## unsupported 5-cation-layer (111) slab cleaved from ferroelectric o-Hf0.5Zr0.5O2 (Pca21), polar axis c, Hf and Zr in alternate planes, at +3% biaxial strain, with 1 × (OH⁻ added on the positive face and H⁺ added on the negative face) per 48 Å² cell
r²SCAN+rVV10 results
remark: not checked against measurements; includes the effect of the field from its faces' net charge
half the slab's total excess 2D stress along the 7.36 Å lattice vector (tensile positive): 3.67 N/m
surface excess stress per side of the slab, at right angles to the 7.36 Å cell axis (negative if compressive): 2.36 N/m
absolute excess shear stress per surface along the 7.36 Å lattice vector: 0.48 N/m